Simulation summary

Compound & Space group & System & Method & Remark & Result & experiment \\
\hline
hexagonal ordered Zr$_{0.5}$Ti$_{0.5}$B$_2$ & P6/mmm & 1/1 superlattice & HISS & - & computed VBM–CBM gap 0.00 eV & - \\
tetragonal Pb$_4$S$_3$Se$_2$Zn & I4mm & - & r2SCAN & - & computed minimum direct band gap 1.232 eV & - \\
trigonal O$_6$Sc$_2$SrTi & P$\bar{3}$m1 & - & PBEsol & - & volume per atom 12.9 Å³ per atom & - \\
monoclinic ordered PbSbO$_2$I$_{0.5}$Br$_{0.5}$ & Pm & - & HSE06 & - & maximum phonon frequency at Γ (simulation cell) 594.2 cm^-1; mixing energy relative to PbSbO$_2$I and PbSbO$_2$Br in the P21/m structure 2.368 meV per atom & - \\
Hf2SnS4Se2 & Cm & - & HSE06+D3(BJ) & - & volume per atom 22.6 Å³ per atom & - \\
4H-Ge & - & -0.8% [11$\bar{2}$0] uniaxial strain & PBEsol & without LO-TO splitting & maximum zone-center phonon frequency (no LO-TO splitting) 289 cm^-1 & unstrained Ge (diamond, Fd-3m): highest zone-centre phonon = 300.7 cm⁻¹ (single crystal, 298 K, Raman scattering) \\
orthorhombic PtV$_5$ & Cmmm & - & HSE06 & without LO-TO splitting & maximum zone-center phonon frequency (no LO-TO splitting) 313 cm^-1 & - \\
TaCoRh & C2/m & -1.5% biaxial strain in the (001) plane & r2SCAN & without LO-TO splitting & maximum zone-center phonon frequency (no LO-TO splitting) 254 cm^-1 & - \\
tetragonal Cs$_2$F$_5$Zn & P4/mmm & ε$_{biax}$ = -2% in the (001) plane & HSE06 & without LO-TO splitting & maximum zone-center phonon frequency (no LO-TO splitting) 480 cm^-1 & - \\
tetragonal ordered SrS$_{0.25}$Se$_{0.75}$ & P4/mmm & - & r2SCAN & - & cell parameter a 4.402 Å; c lattice constant 12.44 Å; ρ$_{calc}$ 4.266 g/cm^3; mean nearest-neighbour distance 3.080 Å & - \\
Na2CoSnO4 & P2/m & - & r2SCAN & - & volume per atom 11.4 Å³ per atom & - \\
tetragonal In$_2$N & I4$_1$/amd & at the lattice parameters of Sc$_2$N & PET-OMat-S (machine-learned potential) & without LO-TO splitting & maximum zone-center phonon frequency (no LO-TO splitting) 491 cm^-1 & - \\
tetragonal Al$_3$Co$_2$Ir & P4/mmm & - & PBEsol+SOC & - & net spin moment 0.06 Bohr magnetons per atom & - \\
hexagonal PtRu$_5$ & P$\bar{6}$m2 & - & PBEsol & - & intrinsic resistivity at 300 K 10.0 μΩ·cm & - \\
Zn4TeS3 & Pm & - & OFR2 & doubtful: the cells may differ in a second way, such as a distortion that only some of them made, so their differences needn't come from the stated change & computed VBM–CBM gap 1.19 eV & - \\
rhombohedral CaIn$_2$O$_6$Sn & R3 & ε$_{biax}$ = -0.75% in the (10$\bar{1}$0) plane & r2SCAN & - & strain energy per atom 1.079 meV per atom; average in-plane normal stress (+ tensile, − compressive) -1.778 GPa & - \\